Relaxed structures from a DFT study of Hf on Si's site near the interface of SiO2 on Si3N4

They can include metastable forms and reference structures, such as a clean host or a free molecule. Learned potentials proposed many of the starting structures, and made any amorphous part.

A periodic cell (H11HfN81O75Si96), relaxed in r2SCAN:
264
Lattice="11.3 0 0 0 11.3 0 0.0291 0.0511 25.4063" pbc="T T T"
Si 1.075 7.978 0.008
O 6.323 10.195 0.133
O 8.493 8.986 0.157
O 9.065 5.904 0.328
N 1.835 6.537 0.338
Si 6.949 8.699 0.293
Si 3.233 9.785 0.295
O 10.595 10.654 0.313
N 10.75 7.903 0.443
Si 9.624 2.246 0.656
O 5.028 5.995 0.725
N 4.242 8.452 0.801
O 11.086 2.929 0.858
N 1.698 9.322 0.87
Si 1.134 1.971 0.968
Si 6.13 4.853 1.037
N 3.788 11.204 1.067
Si 3.472 3.892 1.151
N 8.325 3.119 1.27
Si 5.521 10.968 1.268
O 2.548 2.581 1.415
Si 10.042 6.63 1.4
N 6.27 1.101 1.584
N 5.077 3.568 1.636
N 9.261 0.876 1.826
Si 1.569 6.152 1.932
N 6.65 8.026 1.86
Si 10.643 11.162 1.893
N 11.243 5.526 1.98
Si 7.778 1.632 2.07
N 0.699 0.917 2.221
N 2.755 4.968 2.274
N 7.126 5.322 2.39
Si 5.056 8.487 2.381
Si 1.325 9.219 2.572
Si 5.506 2.235 2.665
Si 8.054 3.933 2.769
N 10.999 9.794 2.849
N 5.22 10.129 2.799
Si 7.412 6.953 2.948
N 9.173 7.113 2.892
H 10.285 9.08 2.95
Si 3.761 11.078 2.861
N 1.503 7.567 3.065
N 7.063 2.61 3.384
Si 11.017 4.626 3.426
H 3.61 6.994 3.474
N 2.403 10.219 3.499
N 4.287 1.341 3.581
N 0.93 3.444 3.701
N 9.518 3.864 3.705
N 4.425 7.546 3.689
Si 0.736 1.723 3.82
Si 2.442 4.266 3.796
H 9.74 1.849 4.06
N 10.493 1.308 4.452
Si 9.681 6.718 4.53
N 11.188 5.999 4.629
N 6.847 7.383 4.585
N 2.454 5.689 4.692
Si 1.365 6.93 4.706
N 1.976 1.161 4.91
N 3.465 3.548 4.975
Si 3.542 1.888 5.092
N 8.462 5.55 5.112
Si 1.913 10.734 5.091
H 7.409 2.478 5.194
Si 5.26 7.23 5.155
Si 9.054 4.01 5.429
N 0.347 10.416 5.665
Si 10.302 0.319 5.774
N 9.289 7.775 5.848
N 8.076 2.706 5.943
Si 3.322 5.004 5.94
Si 7.807 6.839 5.923
N 4.881 5.684 6.019
N 1.872 7.701 6.204
N 3.088 10.149 6.232
H 10.904 4.949 6.335
N 8.939 10.685 6.27
H 5.57 10.687 6.402
N 10.212 4.265 6.623
N 5.084 8.288 6.561
N 4.193 1.544 6.673
Si 3.371 8.529 6.794
Si 9.312 9.084 6.89
Si 4.299 11.139 6.958
N 10.754 0.855 7.312
N 2.288 5.171 7.356
Si 5.806 5.277 7.428
N 7.024 6.554 7.402
Si 0.377 10.641 7.372
Si 7.486 2.489 7.538
N 6.081 3.547 7.642
Si 1.839 6.796 7.733
N 7.717 9.164 7.749
Si 8.003 10.899 7.748
N 6.816 0.87 7.916
Si 6.348 8.138 7.856
N 10.778 9.29 7.95
Si 4.693 2.554 8.082
N 1.648 0.206 8.153
Si 10.274 3.789 8.225
N 0.608 3.155 8.273
N 3.179 7.69 8.324
Si 0.548 1.493 8.414
N 8.943 2.715 8.5
Si 1.977 4.066 8.622
N 4.235 10.846 8.69
N 4.915 5.543 8.849
N 3.285 3.091 8.884
N 0.597 6.955 8.941
Si 5.682 0.372 9.236
N 8.895 11.173 9.195
Si 0.252 8.609 9.303
Si 4.309 7.016 9.444
Si 2.615 10.964 9.438
N 5.631 8.146 9.47
Si 9.417 1.474 9.597
N 10.237 4.855 9.571
H 5.29 4.983 9.607
N 5.117 1.862 9.71
N 1.709 9.547 9.879
N 11.102 1.279 9.982
H 9.368 4.866 10.084
N 1.723 4.832 10.16
Si 0.258 5.738 10.196
N 6.481 10.649 10.306
Si 3.586 2.296 10.42
N 2.433 0.99 10.677
Si 8.068 11.18 10.684
Si 5.878 9.138 10.848
N 10.908 8.688 10.896
N 8.449 1.583 10.995
N 3.874 6.494 11.043
H 8.801 7.046 11.033
Si 0.662 0.87 11.385
Si 2.935 5.02 11.355
Si 1.179 9.216 11.474
N 3.677 3.473 11.723
N 11.171 6.248 11.834
Si 9.976 7.537 11.766
O 7.05 8.736 11.939
N 4.475 9.175 11.919
N 8.714 10.756 12.246
Si 3.768 7.639 12.327
N 0.949 10.682 12.288
N 2.038 8.013 12.412
Si 9.089 1.173 12.507
N 10.79 1.607 12.62
O 2.235 5.409 12.785
Si 1.152 6.608 12.935
O 5.606 4.73 12.974
Si 7.446 9.933 13.012
N 6.096 11.06 13.047
Si 4.524 3.526 13.275
N 9.606 8.145 13.328
Si 4.612 10.247 13.32
H 10.181 8.957 13.536
O 3.264 11.131 13.537
O 5.409 2.232 13.609
O 8.051 1.636 13.696
N 4.646 7.051 13.778
Si 1.699 10.753 13.813
Si 6.516 1.142 13.972
Si 5.99 5.952 13.963
O 7.447 6.728 13.95
Si 0.117 1.9 14.162
O 1.195 3.095 14.229
O 0.829 6.872 14.517
Si 8.414 7.929 14.539
O 0.92 0.573 14.645
O 3.604 3.722 14.648
O 1.505 9.429 14.692
N 7.572 9.433 14.664
N 4.843 9.547 14.906
O 10.275 2.207 15.246
Si 4.504 7.923 15.267
O 6.135 5.156 15.387
O 6.4 0.527 15.488
Si 2.249 3.287 15.459
Si 1.514 8.017 15.46
Si 6.283 10.186 15.637
O 3.032 7.637 15.857
O 9.135 7.757 15.976
O 2.397 1.866 16.294
O 5.609 7.405 16.37
O 1.558 4.378 16.505
Si 10.248 2.008 16.844
O 10.497 5.757 16.845
Si 6.309 5.978 16.767
O 0.778 8.225 16.878
O 8.726 1.647 17.176
Si 9.305 6.773 17.244
O 6.134 9.949 17.244
O 0.053 0.923 17.295
O 7.823 6.095 17.338
Si 1.663 0.871 17.41
Si 0.238 4.676 17.447
O 1.952 10.544 17.526
O 10.662 3.342 17.631
O 5.489 5.18 17.876
Si 1.183 9.215 18.109
O 4.643 2.794 18.357
Si 7.943 1.796 18.571
Si 5.81 10.76 18.614
O 6.813 0.693 18.683
O 7.23 3.251 18.705
O 9.671 7.477 18.674
O 4.36 0.164 18.783
O 2.233 1.547 18.778
Si 5.744 3.899 18.812
O 11.074 9.684 18.76
O 0.597 5.176 18.943
Si 3.807 1.646 19.146
O 2.017 8.291 19.195
Si 9.957 8.82 19.558
O 9.031 1.435 19.702
O 8.537 9.555 19.751
O 5.999 9.794 19.908
O 5.553 4.493 20.303
O 3.816 6.551 20.308
Si 0.702 4.92 20.535
Si 2.464 7.442 20.514
O 3.939 2.148 20.686
O 1.809 3.752 20.7
Si 7.335 9.79 20.83
O 1.341 6.351 21.097
O 10.573 8.705 21.072
Si 8.877 0.946 21.24
Si 4.779 5.582 21.204
O 10.625 4.448 21.294
O 7.574 11.279 21.471
Si 3.055 3.181 21.552
O 10.131 11.298 21.616
O 2.817 8.506 21.685
O 8.781 2.386 21.992
O 5.843 6.431 22.044
O 7.28 8.633 21.956
O 3.784 4.586 22.119
Si 10.774 9.926 22.16
Si 9.978 3.414 22.433
O 1.046 10.257 22.416
O 2.544 2.287 22.77
O 11.113 2.304 22.782
Si 6.881 7.356 22.898
Si 2.168 9.229 22.968
O 8.177 6.429 23.233
O 10.094 9.422 23.532
Si 1.18 2.592 23.582
O 1.068 4.202 23.74
O 9.358 4.226 23.701
O 3.902 6.938 23.839
O 1.321 8.072 23.778
Hf 2.406 5.641 24.035
O 3.186 9.886 24.045
Si 8.388 5.322 24.419
N 6.303 7.821 24.437
H 9.482 1.774 24.71
O 1.306 1.564 24.832
O 3.41 4.329 25.008
O 6.953 4.777 24.989
Si 4.811 7.291 25.106
Si 10.012 9.326 25.14

A periodic cell (H11HfN81O75Si96, charge -1, net moment 1 μB), relaxed in r2SCAN:
264
Lattice="11.3 0 0 0 11.3 0 0.0291 0.0511 25.4063" pbc="T T T"
Si 1.09 7.973 0.002
O 6.34 10.186 0.122
O 8.506 8.976 0.154
O 9.075 5.909 0.325
N 1.851 6.532 0.329
Si 6.963 8.69 0.29
Si 3.248 9.781 0.286
O 10.605 10.649 0.309
N 10.767 7.896 0.439
Si 9.642 2.243 0.656
O 5.041 5.99 0.722
N 4.257 8.447 0.795
O 11.104 2.927 0.85
N 1.712 9.319 0.858
Si 1.149 1.965 0.964
Si 6.144 4.849 1.039
Si 3.487 3.887 1.139
N 3.807 11.2 1.05
N 8.344 3.119 1.267
Si 5.539 10.965 1.257
O 2.567 2.574 1.394
Si 10.058 6.626 1.401
N 6.291 1.099 1.569
N 5.092 3.562 1.626
N 9.277 0.873 1.823
Si 1.587 6.149 1.925
N 6.665 8.018 1.855
Si 10.659 11.159 1.893
N 11.261 5.52 1.97
Si 7.795 1.63 2.066
N 0.714 0.913 2.215
N 2.77 4.96 2.259
N 7.142 5.318 2.387
Si 5.073 8.483 2.379
Si 1.345 9.216 2.565
Si 5.523 2.23 2.655
Si 8.073 3.929 2.771
N 11.017 9.787 2.839
N 5.239 10.128 2.785
Si 3.778 11.078 2.849
Si 7.432 6.949 2.949
N 9.192 7.108 2.887
H 10.303 9.077 2.957
N 1.524 7.564 3.054
N 7.078 2.606 3.376
Si 11.038 4.621 3.421
H 3.631 6.994 3.484
N 2.421 10.22 3.481
N 4.305 1.338 3.56
N 0.952 3.439 3.688
N 9.539 3.859 3.698
N 4.45 7.546 3.688
Si 0.757 1.718 3.821
Si 2.464 4.263 3.788
H 9.763 1.849 4.088
N 10.52 1.297 4.457
Si 9.705 6.711 4.528
N 11.214 5.994 4.616
N 6.874 7.381 4.58
N 2.482 5.689 4.676
Si 1.391 6.928 4.702
N 2.006 1.159 4.893
N 3.491 3.548 4.957
Si 3.569 1.887 5.081
N 8.484 5.543 5.106
Si 1.941 10.731 5.086
H 7.442 2.463 5.207
Si 5.288 7.231 5.158
Si 9.084 4.005 5.431
N 0.381 10.413 5.659
Si 10.34 0.317 5.795
N 9.318 7.768 5.84
N 8.125 2.689 5.938
Si 3.348 5.003 5.931
Si 7.836 6.838 5.921
N 4.908 5.683 6.008
N 1.899 7.699 6.192
N 3.132 10.14 6.195
H 10.934 4.944 6.349
H 5.624 10.708 6.253
N 8.982 10.671 6.273
N 4.243 1.538 6.637
N 10.242 4.255 6.62
N 5.117 8.291 6.556
Si 3.401 8.529 6.789
Si 9.355 9.072 6.894
Si 4.377 11.123 6.89
N 10.793 0.837 7.334
N 2.309 5.162 7.335
Si 5.841 5.267 7.418
N 7.05 6.553 7.394
Si 0.417 10.63 7.374
Si 7.537 2.469 7.541
N 6.131 3.543 7.609
Si 1.863 6.787 7.723
N 7.756 9.151 7.751
Si 8.062 10.889 7.763
N 6.867 0.845 7.881
Si 6.378 8.138 7.861
N 10.819 9.271 7.936
N 1.688 0.181 8.143
Si 4.738 2.551 8.052
N 0.655 3.124 8.241
Si 10.318 3.75 8.219
N 3.208 7.674 8.305
Si 0.586 1.461 8.469
N 8.987 2.682 8.505
Si 2.012 4.044 8.604
N 4.316 10.795 8.599
N 4.948 5.534 8.835
N 3.342 3.099 8.858
N 0.618 6.946 8.92
Si 5.72 0.35 9.189
N 8.934 11.157 9.22
Si 0.298 8.605 9.301
Si 4.331 7.001 9.435
Si 2.693 10.933 9.406
N 10.261 4.843 9.543
N 5.649 8.133 9.467
N 5.192 1.859 9.645
H 5.293 4.952 9.59
Si 9.464 1.462 9.65
N 1.754 9.521 9.866
N 11.147 1.305 10.033
N 1.741 4.827 10.128
H 9.418 4.785 10.096
Si 0.274 5.729 10.17
N 6.486 10.635 10.293
Si 3.656 2.248 10.38
N 2.632 0.895 10.591
Si 8.066 11.173 10.69
Si 5.864 9.137 10.845
N 10.923 8.702 10.878
N 8.413 1.573 10.992
N 3.877 6.483 11.026
H 8.813 7.066 10.984
Si 2.941 4.997 11.33
Si 0.75 1.081 11.521
Si 1.181 9.276 11.467
N 3.694 3.458 11.685
Si 9.984 7.55 11.731
N 11.171 6.25 11.801
N 4.451 9.168 11.908
O 7.013 8.72 11.951
Si 3.747 7.631 12.307
N 0.937 10.73 12.279
N 8.649 10.76 12.271
N 2.029 8.026 12.407
Si 8.985 1.186 12.546
N 10.606 1.628 12.707
O 2.231 5.409 12.752
Si 1.147 6.612 12.905
O 5.588 4.689 12.992
Si 7.389 9.93 13.016
N 6.033 11.044 13.058
Si 4.465 3.51 13.268
N 9.588 8.142 13.299
Si 4.553 10.232 13.32
H 10.129 8.982 13.489
O 3.227 11.123 13.586
O 7.919 1.659 13.71
O 5.286 2.192 13.654
N 4.629 7.028 13.765
Si 1.64 10.791 13.811
O 7.431 6.702 13.94
Si 6.417 1.123 13.993
Si 5.97 5.929 13.955
Si 0.032 1.925 14.171
O 1.101 3.138 14.271
O 0.799 6.868 14.488
Si 8.395 7.916 14.508
O 3.536 3.745 14.636
O 0.861 0.603 14.665
N 7.534 9.409 14.663
O 1.433 9.452 14.691
N 4.804 9.518 14.906
Si 4.464 7.898 15.249
O 10.236 2.247 15.313
O 6.118 5.149 15.392
Si 1.469 8.027 15.425
O 6.331 0.494 15.508
Si 2.192 3.297 15.456
Si 6.241 10.152 15.635
O 2.985 7.63 15.824
O 9.12 7.733 15.949
O 2.369 1.877 16.298
O 5.55 7.387 16.38
O 1.531 4.377 16.544
Si 6.275 5.974 16.765
Si 10.232 2.01 16.89
O 10.452 5.73 16.862
O 0.754 8.212 16.866
O 8.712 1.625 17.215
Si 9.274 6.77 17.231
O 0.033 0.916 17.332
O 7.784 6.113 17.35
O 6.115 9.919 17.253
Si 1.644 0.867 17.398
Si 0.207 4.667 17.473
O 1.939 10.536 17.513
O 10.646 3.331 17.714
O 5.47 5.162 17.879
Si 1.17 9.205 18.087
O 4.636 2.771 18.355
Si 7.922 1.778 18.596
Si 5.796 10.736 18.616
O 6.795 0.672 18.709
O 7.213 3.236 18.726
O 9.643 7.486 18.66
O 4.347 0.14 18.794
O 2.224 1.526 18.776
Si 5.728 3.883 18.81
O 11.07 9.678 18.756
O 0.573 5.206 18.959
Si 3.794 1.626 19.141
O 2.003 8.281 19.185
Si 9.947 8.82 19.547
O 9.007 1.429 19.734
O 8.534 9.568 19.756
O 5.991 9.777 19.919
O 5.535 4.479 20.302
O 3.812 6.549 20.305
Si 0.693 4.925 20.542
Si 2.457 7.44 20.505
O 3.927 2.14 20.68
O 1.798 3.752 20.697
Si 7.33 9.782 20.834
O 1.344 6.349 21.113
O 10.565 8.7 21.064
Si 4.772 5.577 21.199
Si 8.864 0.935 21.266
O 10.619 4.446 21.307
Si 3.046 3.178 21.542
O 7.563 11.265 21.498
O 10.122 11.29 21.635
O 2.819 8.507 21.673
O 8.776 2.374 22.024
O 5.845 6.418 22.038
O 7.287 8.615 21.952
O 3.774 4.584 22.114
Si 10.773 9.914 22.157
Si 9.98 3.405 22.442
O 1.045 10.248 22.409
O 2.545 2.285 22.765
O 11.12 2.298 22.779
Si 6.886 7.341 22.893
Si 2.173 9.225 22.959
O 8.182 6.412 23.225
O 10.103 9.404 23.532
Si 1.185 2.586 23.584
O 1.074 4.195 23.747
O 9.371 4.22 23.713
O 3.914 6.934 23.834
O 1.331 8.066 23.771
Hf 2.417 5.636 24.025
O 3.196 9.881 24.034
Si 8.398 5.317 24.423
N 6.315 7.81 24.433
H 9.499 1.768 24.711
O 1.312 1.553 24.827
O 3.429 4.326 24.995
O 6.964 4.773 24.988
Si 4.822 7.284 25.104
Si 10.026 9.319 25.142

A periodic cell (H11HfN81O75Si96), relaxed in HSE06:
264
Lattice="11.3 0 0 0 11.3 0 0.0291 0.0511 25.4063" pbc="T T T"
Si 1.081 7.973 0.023
O 6.332 10.189 0.139
O 8.495 8.974 0.156
O 9.082 5.899 0.321
Si 6.951 8.693 0.295
Si 3.243 9.774 0.3
O 10.591 10.646 0.324
N 1.838 6.533 0.356
N 10.757 7.902 0.459
Si 9.635 2.242 0.672
O 5.042 5.982 0.726
N 4.257 8.447 0.805
O 11.092 2.93 0.876
N 1.708 9.316 0.879
Si 1.14 1.978 0.978
Si 6.142 4.839 1.04
N 3.798 11.191 1.073
Si 3.48 3.888 1.165
N 8.329 3.111 1.282
Si 5.528 10.957 1.275
O 2.553 2.58 1.434
Si 10.047 6.623 1.404
N 6.279 1.089 1.596
N 5.086 3.56 1.644
N 9.271 0.877 1.835
Si 1.571 6.151 1.949
N 6.654 8.016 1.861
Si 10.651 11.161 1.899
N 11.247 5.524 1.993
Si 7.786 1.627 2.077
N 0.706 0.914 2.223
N 2.758 4.963 2.282
N 7.134 5.313 2.391
Si 5.065 8.481 2.385
Si 1.332 9.218 2.578
Si 5.514 2.225 2.669
Si 8.058 3.926 2.779
N 5.226 10.122 2.803
Si 7.417 6.942 2.949
N 9.176 7.105 2.89
H 10.297 9.079 2.948
N 11.009 9.794 2.854
Si 3.768 11.072 2.865
N 1.506 7.566 3.075
N 7.07 2.601 3.389
Si 11.02 4.625 3.438
H 3.61 6.993 3.474
N 2.409 10.216 3.505
N 4.296 1.333 3.585
N 0.928 3.438 3.705
N 9.521 3.861 3.716
N 4.428 7.54 3.688
Si 0.741 1.716 3.82
Si 2.438 4.256 3.799
H 9.755 1.871 4.079
N 10.498 1.303 4.451
Si 9.679 6.711 4.525
N 11.188 5.998 4.635
N 6.845 7.377 4.578
N 2.451 5.681 4.691
Si 1.367 6.924 4.71
N 1.983 1.157 4.906
N 3.461 3.543 4.977
Si 3.546 1.882 5.089
N 8.458 5.551 5.104
Si 1.916 10.733 5.095
H 7.418 2.479 5.189
Si 5.261 7.22 5.152
Si 9.053 4.014 5.435
N 0.348 10.42 5.667
Si 10.306 0.316 5.773
N 9.284 7.774 5.838
N 8.076 2.71 5.942
Si 3.323 5 5.936
Si 7.805 6.842 5.914
N 4.882 5.678 6.012
N 1.883 7.692 6.204
N 3.086 10.143 6.237
H 10.884 4.972 6.343
N 8.943 10.682 6.265
H 5.567 10.672 6.417
N 10.201 4.282 6.632
N 5.083 8.281 6.553
N 4.197 1.538 6.669
Si 3.374 8.524 6.792
Si 9.312 9.082 6.881
Si 4.294 11.135 6.962
N 10.746 0.848 7.318
N 2.296 5.166 7.352
Si 5.807 5.273 7.419
N 7.02 6.552 7.39
Si 0.37 10.637 7.373
Si 7.486 2.488 7.535
N 6.081 3.544 7.639
Si 1.851 6.79 7.731
N 7.712 9.161 7.727
Si 7.999 10.894 7.737
Si 6.346 8.134 7.841
N 6.813 0.868 7.909
N 10.775 9.281 7.942
N 1.645 0.205 8.14
Si 4.697 2.547 8.075
Si 10.275 3.787 8.227
N 0.608 3.153 8.266
N 3.185 7.688 8.321
Si 0.549 1.491 8.41
N 8.944 2.712 8.494
Si 1.98 4.063 8.615
N 4.229 10.846 8.691
N 4.921 5.539 8.84
N 3.287 3.086 8.873
N 0.606 6.95 8.931
Si 5.68 0.368 9.226
N 8.892 11.16 9.181
Si 0.256 8.601 9.291
Si 4.318 7.012 9.434
Si 2.608 10.967 9.427
N 5.639 8.142 9.456
Si 9.422 1.457 9.573
N 10.244 4.854 9.57
H 5.297 4.98 9.596
N 5.112 1.857 9.699
N 1.706 9.546 9.861
N 11.102 1.268 9.969
N 1.732 4.832 10.149
H 9.385 4.853 10.098
Si 0.268 5.737 10.186
N 6.481 10.646 10.293
Si 3.58 2.292 10.405
N 2.423 0.99 10.662
Si 8.067 11.176 10.67
Si 5.89 9.131 10.835
N 10.919 8.674 10.885
N 8.457 1.572 10.972
N 3.887 6.484 11.03
H 8.817 7.027 11.018
Si 2.946 5.015 11.341
Si 0.664 0.858 11.368
Si 1.187 9.207 11.457
N 3.677 3.465 11.71
N 11.186 6.245 11.825
Si 9.986 7.525 11.755
O 7.072 8.733 11.913
N 4.496 9.153 11.909
N 8.721 10.755 12.228
Si 3.781 7.624 12.315
N 0.959 10.672 12.267
N 2.055 8.011 12.393
Si 9.095 1.168 12.484
N 10.799 1.592 12.602
O 2.249 5.411 12.769
Si 1.169 6.609 12.92
O 5.597 4.714 12.977
Si 7.461 9.923 12.994
N 6.108 11.044 13.029
Si 4.517 3.508 13.265
N 9.602 8.137 13.31
Si 4.631 10.224 13.304
H 10.176 8.946 13.523
O 3.282 11.102 13.505
O 5.403 2.214 13.589
O 8.046 1.639 13.658
N 4.653 7.04 13.768
Si 1.718 10.742 13.784
Si 6.521 1.132 13.944
O 7.444 6.715 13.937
Si 5.99 5.938 13.957
Si 0.118 1.878 14.148
O 1.152 3.106 14.255
O 0.847 6.88 14.499
Si 8.412 7.916 14.521
O 0.965 0.578 14.611
O 3.586 3.689 14.629
N 7.58 9.422 14.645
O 1.511 9.429 14.673
N 4.86 9.535 14.889
O 10.252 2.115 15.222
Si 4.516 7.915 15.253
O 6.14 5.148 15.381
Si 1.528 8.022 15.445
O 6.416 0.519 15.459
Si 2.235 3.283 15.459
Si 6.295 10.183 15.614
O 3.044 7.642 15.838
O 9.129 7.741 15.958
O 2.383 1.871 16.301
O 5.613 7.393 16.36
O 1.571 4.388 16.502
Si 10.246 1.98 16.824
O 10.505 5.768 16.844
Si 6.314 5.968 16.759
O 0.802 8.233 16.865
O 8.733 1.631 17.189
Si 9.303 6.771 17.235
O 6.138 9.958 17.223
O 0.06 0.917 17.302
O 7.826 6.089 17.329
Si 1.667 0.87 17.418
Si 0.238 4.671 17.426
O 1.956 10.545 17.534
O 10.658 3.34 17.556
O 5.503 5.164 17.867
Si 1.195 9.211 18.107
O 4.655 2.787 18.367
Si 7.952 1.787 18.581
Si 5.821 10.755 18.602
O 6.824 0.683 18.683
O 7.238 3.24 18.712
O 9.659 7.48 18.662
O 4.375 0.161 18.784
O 2.249 1.54 18.78
Si 5.756 3.892 18.812
O 11.084 9.662 18.761
O 0.581 5.131 18.934
Si 3.819 1.639 19.151
O 2.033 8.289 19.188
Si 9.958 8.812 19.556
O 9.031 1.428 19.717
O 8.543 9.547 19.755
O 6.011 9.785 19.891
O 5.564 4.496 20.296
O 3.82 6.546 20.31
Si 0.702 4.904 20.525
Si 2.465 7.432 20.506
O 3.943 2.142 20.688
O 1.816 3.748 20.701
Si 7.336 9.78 20.825
O 1.333 6.344 21.058
O 10.566 8.7 21.073
Si 4.784 5.576 21.2
Si 8.88 0.933 21.251
O 10.629 4.434 21.291
O 7.577 11.265 21.474
Si 3.06 3.177 21.551
O 10.13 11.286 21.633
O 2.806 8.484 21.691
O 7.269 8.623 21.949
O 8.79 2.372 22.002
O 5.841 6.424 22.046
O 3.794 4.578 22.109
Si 10.775 9.912 22.166
Si 9.983 3.408 22.434
O 1.047 10.233 22.417
O 2.546 2.287 22.768
O 11.119 2.306 22.794
Si 6.878 7.349 22.896
Si 2.168 9.211 22.975
O 8.17 6.421 23.234
O 10.105 9.41 23.542
Si 1.188 2.6 23.584
O 1.08 4.208 23.729
O 9.358 4.227 23.692
O 1.327 8.058 23.795
O 3.909 6.928 23.856
Hf 2.416 5.637 24.06
O 3.184 9.873 24.052
Si 8.394 5.318 24.419
N 6.307 7.816 24.437
H 9.497 1.779 24.723
O 1.316 1.587 24.841
O 3.411 4.317 25.024
O 6.968 4.767 24.997
Si 4.824 7.281 25.116
Si 10.015 9.319 25.149
